DFT results

compound & symmetry & case & functional & remark & surface energy [J/m2] \\
\hline
SnZnAsP & Cc & (010) surface, 8.1 Å film & r²SCAN & - & 0.72 \\
Zn$_{2}$STe & P3m1 & (11$\bar{2}$0) surface, 8.1 Å film & r2SCAN+D3(BJ) & doubtful: it includes the strain energy of another functional's geometry & 0.35 \\